bare anatase TiO2(101), Ta atom (in C8H24N4Ta; bonded to 4 N, and to 3 O of the surface) of the adsorbed product of the step Ta(NMe2)5 → Ta(NMe2)4* + NMe2*, coverage 0.86 per nm² by HSE06 ΔSCF on r²SCAN+rVV10 geometries (remark: not checked against measurements; the product may have lower forms; less sure for a transition metal in a compound) => ΔBE of Ta 4f7/2 vs. 5-fold N-coordinated Ta in gas-phase Ta(N(CH3)2)5 2.27 eV
bare θ-TaN(0001), ending in Ta, surface Ta atom (bonded to H and 3 N; level with the adsorbate-free surface's top heavy atom) beside reacted EtOH (split into C2H5O (on Ta) and H (on Ta)), coverage 1.12 per nm² by PBEsol ΔSCF on r²SCAN+rVV10 geometries (remark: its lab check passed, but had no case like this; the surface is metastable, as it has a lower form; other products may be lower) => XPS chemical shift of Ta 4f7/2 from the substrate component -0.76 eV
bare AlN(10-10), Ta atom (in Cl4Ta; bonded to 4 Cl, and to 2 N of the surface) of reacted TaCl5 (split into Cl4Ta (on Al and N) and Cl (on Al)), coverage 1.08 per nm² by PBEsol ΔSCF on r²SCAN+rVV10 geometries (remark: not checked against measurements; other products may be lower; less sure for a transition metal in a compound) => Ta 4f7/2 binding energy shift relative to Ta bonded to 5 Cl in gas-phase TaCl5 -2.91 eV
uncovered (111) face of copper, Ta atom (in C8H24N4Ta; bonded to 4 N, and to Cu of the surface) of the adsorbed product of the step Ta(NMe2)5 → Ta(NMe2)4* + NMe2*, coverage 1.14 per nm² by r²SCAN ΔSCF on r²SCAN+rVV10 geometries (remark: not checked against measurements; the product may have lower forms; less sure for a transition metal in a compound) => core-level Ta 4f7/2 binding-energy shift (relative to Ta bonded to 5 N in gaseous Ta(NMe2)5, after adding the adsorbate-free surface's work function) 0.48 eV, initial-state part of the Ta 4f7/2 shift (relative to Ta bonded to 5 N in gaseous Ta(NMe2)5, after adding the adsorbate-free surface's work function) 2.72 eV, final-state (screening) part of the Ta 4f7/2 shift (relative to Ta bonded to 5 N in gaseous Ta(NMe2)5, after adding the adsorbate-free surface's work function) -2.24 eV